Computed values

[MACE-MPA-0 (machine-learned potential)] SnGeN2 [Ima2], (010) surface, 11.5 Å film: E_surf = 0.72 J m-2
[PBE] MoReSe2S2, 2D sheet: ΔEf = -0.50 eV/atom
[rVV10] WHfS2Te2 [P3m1], substitutional Sb on the Te site (SbTe) (next to 3 W), 1-in-8 replacement: average DOS within approximately ±0.4 eV of the Fermi level = 0.552 states/eV per atom
[revPBE] La5YO9 [Cm]: calculated largest gap near EF = 3.922 eV, calculated E_gap (HOMO-LUMO) = 3.922 eV
[PBEsol] CdHgSTe [R3m], (11-20) surface, 6.6 Å film: EA = 4.38 eV
[PBEsol] NiAs2 (0 0 1) [C2/c], 5.2 Å thick film: vacuum work function = 4.93 eV
[PBEsol] CoAl6 (0 0 1) [C2/m], 12.7 Å thick film: calculated band-gap energy = 0.00 eV
[r2SCAN] Nb2InC MAX phase, substitutional B on the C site (BC), 1-in-8 replacement: substitutional energy = 0.17 eV
[PBEsol] CuFeSe2 [P-42m], neutral Fe-on-Cu antisite (10-fold site), 32-atom cell: avg. 1NN radial relaxation around the defect (+ outward, − inward) = -0.012 Å, greatest distance moved by any host atom = 0.082 Å
[AM05] SnPbGe2Se2S2 [P1] (remark: doubtful: it includes the strain energy of another functional's geometry): alloy formation enthalpy from the Pm parent compounds SnGe3Se2S2 and SnPb3Se2S2 = 4.891 meV/atom
[PBEsol] BaSrNBr [R3m], C substituting for N, 1 in 7: net spin magnetisation per cell = 1 μ_B
[PBEsol] fcc Cu (0 0 1), 3.6 Å thick film: average DOS within approximately ±0.2 eV of the Fermi level = 0.340 states/eV per atom